Formula  Functional  ΔH$_f$ [eV per atom]
cubic Laves phase CaPt$_2$  r²SCAN  -1.0